Computed values

compound; symmetry; system; functional; spin population summed over all C atoms [electrons]; spin population summed over all Ga atoms [electrons]; spin population summed over all O atoms [electrons]; spin population summed over all Si atoms [electrons]
4H-SiC; P63mc; Ga on Si's site next to O on C's site, 4H polytype, charge 0, spin 1/2, on the hexagonal site of Si and the quasi-cubic site of C, about C1 symmetry; HSE06; 0.20; 0.04; 0.10; 0.67